DFT results

We ran DFT (PBEsol) on Co2NiAl3 (C2/m) and found that its ΔE_f is -0.4 eV atom⁻¹.
When TiMnCoSn (F-43m) is calculated with HSE06 hybrid DFT, the ΔE_f is 0.1 eV atom⁻¹.
We ran r2SCAN meta-GGA on HfV2N (P4/nmm, No. 129) and found that its ΔE_f is -1.0 eV atom⁻¹.
When Ba3MgO4 (Cmmm, No. 65) is calculated with DFT-LDA (remark: doubtful: it includes the strain energy of another functional's geometry), the ΔE_f is -2.7 eV atom⁻¹.